Zn5SeTe4 (I-4m2) / CAM-B3LYP / elastic constant C33 77.18 GPa / elastic constant C44 37.27 GPa / Poisson's ratio (Hill average) 0.270 / longitudinal speed of sound in a polycrystal 4.061 km/s / transverse speed of sound in a polycrystal 2.279 km/s / elastic Debye temperature 249.2 K
Hf₅Zn₄Al (P4/mmm) / HSE06 hybrid DFT / elastic constant C33 130.3 GPa / elastic constant C44 85.27 GPa / Poisson's ratio (Hill average) 0.338 / longitudinal speed of sound in a polycrystal 4.022 km/s / transverse speed of sound in a polycrystal 1.992 km/s / elastic Debye temperature 253.3 K
H₄SnNCl₃ (R3) / rev-vdW-DF2 / elastic constant C33 15.25 GPa / elastic constant C44 9.85 GPa / Poisson's ratio (Hill average) 0.353 / longitudinal speed of sound in a polycrystal 3.083 km/s / transverse speed of sound in a polycrystal 1.468 km/s / elastic Debye temperature 184.7 K
Hf2ZrGe2 (P4/mbm) / r2SCAN meta-GGA / elastic constant C33 206.2 GPa / elastic constant C44 102.3 GPa / Poisson's ratio (Hill average) 0.231 / longitudinal speed of sound in a polycrystal 4.974 km/s / transverse speed of sound in a polycrystal 2.941 km/s / elastic Debye temperature 363.6 K
Ag₄Pt (R3̄m) / r2SCAN meta-GGA / elastic constant C33 194.0 GPa / elastic constant C44 26.88 GPa / Poisson's ratio (Hill average) 0.371 / longitudinal speed of sound in a polycrystal 3.797 km/s / transverse speed of sound in a polycrystal 1.721 km/s / elastic Debye temperature 226.2 K
Mg₂CuInS₄ (I4̄2m) / r2SCAN meta-GGA / elastic constant C33 84.20 GPa / elastic constant C44 33.58 GPa / Poisson's ratio (Hill average) 0.343 / longitudinal speed of sound in a polycrystal 5.367 km/s / transverse speed of sound in a polycrystal 2.624 km/s / elastic Debye temperature 313.7 K
NbIr₂ (P6/mmm) / r2SCAN meta-GGA (remark: doubtful) / elastic constant C33 447.4 GPa
CsRbPdC₂ (P3m1) / DFT (PBEsol) / elastic constant C33 231.2 GPa / elastic constant C44 4.52 GPa / Poisson's ratio (Hill average) 0.325
CsZnP (P-6m2) / HSE06 hybrid DFT / elastic constant C33 60.15 GPa / elastic constant C44 14.27 GPa / Poisson's ratio (Hill average) 0.225 / longitudinal speed of sound in a polycrystal 3.924 km/s / transverse speed of sound in a polycrystal 2.337 km/s / elastic Debye temperature 251.7 K
Sc4Sb2PSe (P4/mmm) / HSE06 hybrid DFT / elastic constant C33 187.5 GPa / elastic constant C44 40.03 GPa / Poisson's ratio (Hill average) 0.237 / longitudinal speed of sound in a polycrystal 5.563 km/s / transverse speed of sound in a polycrystal 3.267 km/s / elastic Debye temperature 382.4 K
Zr₃O (P6₃22) / r2SCAN meta-GGA / elastic constant C33 245.4 GPa / elastic constant C44 79.02 GPa / Poisson's ratio (Hill average) 0.309 / longitudinal speed of sound in a polycrystal 5.772 km/s / transverse speed of sound in a polycrystal 3.036 km/s / elastic Debye temperature 386.0 K
Pt₂AgIn₄ (R3̄m), in the unit cell of Ni₂AgIn₄ / DFT (PBEsol) / elastic constant C33 245.2 GPa / elastic constant C44 50.36 GPa / Poisson's ratio (Hill average) 0.452